r2SCAN gives tetragonal Pd<sub>8</sub>Li in I4/mmm (on the lattice of Pd8Cu) a density of states N(E) averaged over approximately E<sub>F</sub> ± 0.2 eV of 1.215 states/eV per atom, a Voigt–Reuss–Hill shear modulus of 54.34 GPa, a Hill-averaged Young's modulus of 146.8 GPa, an elastic constant C<sub>11</sub> of 256.3 GPa, an elastic constant C<sub>12</sub> of 92.77 GPa and an elastic constant C<sub>13</sub> of 141.8 GPa.